* PtNiGeSi (#31), [010] axis strained by +3%, remaining dimensions unchanged: DFT-PBE average nearest-neighbor distance ⟨dNN⟩ 2.441 angstrom, minimum distance from Ni to its nearest neighbors 2.397 angstrom, longest Ni bond length in the first coordination shell 3.177 angstrom
* FePd6In (#123), fixed FePd6Au cell: DFT-PBE average nearest-neighbor distance ⟨dNN⟩ 2.739 angstrom, mean distance d_avg of the 12 nearest atoms from the In site 2.836 angstrom
* ordered In0.5Al0.5N (#59), fixed ScAlN2 cell: DFT-PBEsol average nearest-neighbor distance ⟨dNN⟩ 2.044 angstrom, mean distance d_avg of the 6 nearest atoms from the In site 2.223 angstrom
* V6Zn2CSe (P4/mmm), on the lattice of Mn6Zn2CSe: DFT-PBEsol average nearest-neighbor distance ⟨dNN⟩ 2.134 angstrom, mean first-shell distance at the V site 2.007 angstrom